Calculations on an O atom (neighbours Ga at 1.85 Å (which has 4 O), Ga at 1.90 Å (4 O), In at 2.20 Å (4 O); 2.97 Å from the defect) at an O vacancy (charge +1; the missing O was bonded to 1 In and 3 Zn; nearest metals Zn at 1.9 Å, Zn at 2.0 Å, In at 2.2 Å, Zn at 2.4 Å and Ga at 3.4 Å) in amorphous InGaZnO4 with DFT (r2SCAN) (remark: not checked against measurements; a learned potential made the glass; it may ionize in a larger cell; this form is never the stable one in HSE06) yield an oxygen-17 isotropic hyperfine coupling (HFC) of -105 MHz, a ¹⁷O hyperfine coupling A_xx (smallest-magnitude principal value) of -95.0 MHz, an intermediate-magnitude principal component of the oxygen-17 hyperfine interaction of -95.0 MHz and a principal ¹⁷O HFCC (largest in magnitude) of -125 MHz. Calculations on an O atom (neighbours Zn at 1.99 Å (which has 4 O), Zn at 2.01 Å (4 O), Zn at 2.02 Å (4 O), In at 2.05 Å (5 O); 2.55 Å from the defect) at an O vacancy (charge +1; the missing O was bonded to 2 In and 1 Zn; nearest metals Zn at 1.7 Å, In at 2.1 Å, In at 2.1 Å, Zn at 2.9 Å and Zn at 3.2 Å) in amorphous ternary oxide containing indium and zinc in a mole ratio of 1 to 2 with HSE06 on r2SCAN geometries (remark: not checked against measurements; a learned potential made the glass; this form is never the stable one in HSE06) yield an oxygen-17 isotropic hyperfine coupling (HFC) of -27.4 MHz, a ¹⁷O hyperfine coupling A_xx (smallest-magnitude principal value) of -18.3 MHz, an intermediate-magnitude principal component of the oxygen-17 hyperfine interaction of -18.4 MHz and a principal ¹⁷O HFCC (largest in magnitude) of -45.5 MHz. With DFT (r2SCAN), we obtain for an O atom (neighbours Ga at 1.82 Å (which has 3 O), Zn at 1.88 Å (3 O), Zn at 1.94 Å (4 O); 3.16 Å from the defect) at an O vacancy holding one H (charge 0; as H on metal; the missing O was bonded to 1 Ga and 3 Zn; nearest metals Ga at 1.8 Å, Zn at 1.9 Å, Zn at 2.4 Å, Zn at 2.7 Å and Ga at 2.9 Å) in a-InGaZnO (In:Ga:Zn = 1:3:6) (remark: not checked against measurements; a learned potential made the glass; it may ionize in a larger cell; this form is never the stable one in HSE06) an oxygen-17 isotropic hyperfine coupling (HFC) of -77.0 MHz, a ¹⁷O hyperfine coupling A_xx (smallest-magnitude principal value) of -63.0 MHz, an intermediate-magnitude principal component of the oxygen-17 hyperfine interaction of -63.0 MHz and a principal ¹⁷O HFCC (largest in magnitude) of -104 MHz. Calculations on an O atom (neighbours Zn at 1.97 Å (which has 4 O), In at 2.15 Å (5 O), In at 2.19 Å (5 O), In at 2.34 Å (6 O); 2.63 Å from the defect) at an O vacancy holding two H (charge +1; as two H on metals; the missing O was bonded to 4 In and 1 Zn; nearest metals Zn at 1.9 Å, In at 2.4 Å, In at 2.6 Å, In at 2.8 Å and In at 2.8 Å) in amorphous ternary oxide containing indium and zinc in a mole ratio of 5 to 1 with LAK on r2SCAN geometries (remark: a learned potential made the glass; the structure isn't a minimum in HSE06; this form is never the stable one in HSE06) yield an oxygen-17 isotropic hyperfine coupling (HFC) of -18.4 MHz, a ¹⁷O hyperfine coupling A_xx (smallest-magnitude principal value) of -8.1 MHz, an intermediate-magnitude principal component of the oxygen-17 hyperfine interaction of -8.3 MHz and a principal ¹⁷O HFCC (largest in magnitude) of -38.7 MHz. With HSE06 on r2SCAN geometries, we obtain for an O atom (neighbours In at 2.04 Å (which has 3 O), In at 2.10 Å (5 O), In at 2.27 Å (5 O); 3.08 Å from the defect) at an O vacancy (charge +1; the missing O was bonded to 4 In; nearest metals In at 1.9 Å, In at 2.2 Å, In at 2.2 Å, In at 2.7 Å and In at 4.0 Å) in amorphous In₂O₃ (remark: not checked against measurements; a learned potential made the glass; it may ionize in a larger cell; this form is never the stable one in HSE06) an oxygen-17 isotropic hyperfine coupling (HFC) of -39.7 MHz, a ¹⁷O hyperfine coupling A_xx (smallest-magnitude principal value) of -29.2 MHz, an intermediate-magnitude principal component of the oxygen-17 hyperfine interaction of -29.6 MHz and a principal ¹⁷O HFCC (largest in magnitude) of -60.3 MHz. Calculations on an O atom (neighbours Ga at 1.87 Å (which has 4 O), Ga at 1.89 Å (4 O), Ga at 2.00 Å (4 O); 2.35 Å from the defect) at an O vacancy (charge +1; the missing O was bonded to 1 Ga and 2 Zn; nearest metals Ga at 1.7 Å, Zn at 1.9 Å, Zn at 2.3 Å, Ga at 3.0 Å and Ga at 3.5 Å) in amorphous Ga-Zn oxide (Ga:Zn = 1:2) with DFT (r2SCAN) (remark: not checked against measurements; a learned potential made the glass; this form is never the stable one in HSE06) yield an oxygen-17 isotropic hyperfine coupling (HFC) of -82.0 MHz, a ¹⁷O hyperfine coupling A_xx (smallest-magnitude principal value) of -66.0 MHz, an intermediate-magnitude principal component of the oxygen-17 hyperfine interaction of -66.0 MHz and a principal ¹⁷O HFCC (largest in magnitude) of -114 MHz. With HSE06 on r2SCAN geometries, we obtain for an O atom (neighbours Ga at 1.94 Å (which has 5 O), In at 2.20 Å (5 O), In at 2.23 Å (6 O); H at 1.81 Å; 1.81 Å from the defect) with the most spin in its sphere at an O vacancy holding two H (charge +1; as two H on metals; the missing O was bonded to 1 In and 2 Ga; nearest metals Ga at 1.8 Å, In at 2.4 Å, In at 3.1 Å, Ga at 3.3 Å and Ga at 3.4 Å) in amorphous ternary oxide containing indium and gallium in a mole ratio of 1 to 2 (remark: a learned potential made the glass; this form is never the stable one in HSE06) an oxygen-17 isotropic hyperfine coupling (HFC) of -99.0 MHz, a ¹⁷O hyperfine coupling A_xx (smallest-magnitude principal value) of -29.0 MHz, an intermediate-magnitude principal component of the oxygen-17 hyperfine interaction of -31.0 MHz and a principal ¹⁷O HFCC (largest in magnitude) of -237 MHz. Calculations on an O atom (neighbours Ga at 1.87 Å (which has 4 O), Ga at 1.87 Å (4 O), Ga at 1.88 Å (3 O); 2.98 Å from the defect) at an O vacancy (charge +1; the missing O was bonded to 3 Ga; nearest metals Ga at 1.9 Å, Ga at 2.2 Å, Ga at 2.3 Å, Ga at 3.3 Å and Ga at 3.4 Å) in amorphous Ga₂O₃ with DFT (r2SCAN) (remark: not checked against measurements; a learned potential made the glass; this form is never the stable one in HSE06) yield an oxygen-17 isotropic hyperfine coupling (HFC) of -78.0 MHz, a ¹⁷O hyperfine coupling A_xx (smallest-magnitude principal value) of -66.0 MHz, an intermediate-magnitude principal component of the oxygen-17 hyperfine interaction of -66.0 MHz and a principal ¹⁷O HFCC (largest in magnitude) of -101 MHz.